{"compound": "CsRbOsO4", "space_group": "I-4", "method": "HSE06 hybrid DFT", "computed minimum direct band gap [eV]": 2.821, "arithmetic mean of the Voigt and Reuss shear moduli [GPa]": 3.50, "VRH Young's modulus [GPa]": 9.71, "single-crystal elastic constant C11 [GPa]": 25.66, "single-crystal elastic constant C12 [GPa]": 10.98, "single-crystal elastic constant C13 [GPa]": 10.22}
{"compound": "Mg3HgTe4", "space_group": "P-43m", "system": "at 6 GPa", "method": "SCAN", "computed minimum direct band gap [eV]": 1.574}